{"formula": "SiC", "sg": "#186", "case": "nitrogen substituting for carbon at a (0001) quadruple Shockley-type stacking fault, (4,4) in Zhdanov notation,, 4H structure, stacking in Zhdanov notation toward the Si-polar face, net charge +1, ΔE = E(site) − E(bulk h site on the polar fault's lower-energy side)", "xc": "HSE06 on r2SCAN geometries (VASP)", "remark": "not checked against measurements; uncertain by about 0.01 eV from the potential step across the fault", "site energy (0.9 Å from the fault's middle towards the cation face, in hexagonal stacking) [eV]": 0.125, "site energy (1.6 Å from the fault's middle towards the anion face, in cubic stacking) [eV]": 0.176, "site energy (4.1 Å from the fault's middle towards the anion face, in cubic stacking) [eV]": 0.090}
{"formula": "GaAs", "sg": "#216", "case": "substitutional Ti on the Ga site at the (111) intrinsic stacking fault, net charge +1, measured from its energy in the bulk on whichever side of the polar fault is lower in energy", "xc": "PBEsol on rescaled r2SCAN geometries (VASP)", "remark": "not checked against measurements; uncertain by about 0.005 eV from the potential step across the fault", "site energy (0.4 Å from the fault's middle towards the cation face, in hexagonal stacking) [eV]": -0.117, "site energy (2.9 Å from the fault's middle towards the anion face, in hexagonal stacking) [eV]": -0.088}
{"formula": "InSb", "sg": "#216", "case": "Na interstitial at the (111) intrinsic stacking fault, q = +1, with respect to the lowest-energy bulk site on the polar fault's low-energy side", "xc": "PBEsol on rescaled r2SCAN geometries (VASP)", "remark": "not checked against measurements; uncertain by about 0.005 eV from the potential step across the fault", "site energy (1.8 Å from the fault's middle towards the cation face, beside 3 Sb and 3 In) [eV]": -0.216}
{"formula": "GaP", "sg": "#216", "case": "bismuth on a phosphorus site at an antiphase domain boundary lying on (110), after in-plane rigid-body translation from the ideal structure, charge state 0, relative to the same site in the bulk", "xc": "HSE06 on r2SCAN geometries (VASP)", "remark": "not checked against measurements; the reference site may not be converged", "site energy (1.0 Å from the fault's middle, beside 1 P and 3 Ga) [eV]": -0.239, "site energy (2.9 Å from the fault's middle, beside 4 Ga) [eV]": 0.114}
{"formula": "Si", "sg": "#227", "case": "B_Si at the (111) extrinsic stacking fault, -1 charge state, referenced to the corresponding site in the bulk", "xc": "r2SCAN (VASP)", "remark": "not checked against measurements", "site energy (1.2 Å from the fault's middle, in cubic stacking) [eV]": 0.014, "site energy (2.0 Å from the fault's middle, in hexagonal stacking) [eV]": 0.047, "site energy (4.3 Å from the fault's middle, in hexagonal stacking) [eV]": 0.052, "site energy (5.1 Å from the fault's middle, in cubic stacking) [eV]": 0.012, "site energy (13.8 Å from the fault's middle, in cubic stacking) [eV]": 0.000}
{"formula": "ScAl3", "sg": "#221", "case": "magnesium on a scandium site at a coherent twin boundary (CTB) on (111), reflection twin boundary, value at this site minus that at its bulk site", "xc": "r2SCAN (VASP)", "remark": "not checked against measurements", "site energy (0.0 Å from the fault's middle, beside 12 Al) [eV]": -0.129, "site energy (2.3 Å from the fault's middle, beside 12 Al) [eV]": -0.095, "site energy (4.7 Å from the fault's middle, beside 12 Al) [eV]": 0.014}
{"formula": "Ge", "sg": "#227", "case": "substitutional Te on the Ge site at the (111) intrinsic stacking fault, 0 charge state, referenced to the corresponding site in the bulk", "xc": "HSE06 on r2SCAN geometries (VASP)", "remark": "not checked against measurements; the reference site may not be converged; the charge may not stay on the guest; a lower structure may be missing", "site energy (0.4 Å from the fault's middle, in hexagonal stacking) [eV]": -0.390, "site energy (2.9 Å from the fault's middle, in hexagonal stacking) [eV]": -0.078}
{"formula": "InP", "sg": "#216", "case": "sulfur on a phosphorus site at a coherent twin boundary (CTB) on (111), rotation twin, q = +1, ΔE = E(defect at twin) − E(defect in bulk on the polar fault's lower-energy side)", "xc": "HSE06 on r2SCAN geometries (VASP)", "remark": "not checked against measurements; uncertain by about 0.005 eV from the potential step across the fault", "site energy (1.3 Å from the fault's middle towards the cation face, in hexagonal stacking) [eV]": -0.009, "site energy (2.1 Å from the fault's middle towards the anion face, in cubic stacking) [eV]": 0.015}